Computed values

silyl-transfer reaction TiI₄ + SiHCl₃ → Ti(SiCl₃)I₃ + HI in the gas phase; PBE0-D3(BJ)//ωB97X-D3(BJ) (remark: not checked against measurements); 298 K activation enthalpy for the singlet channel measured from the separated-reactant asymptote: 171.0 kJ/mol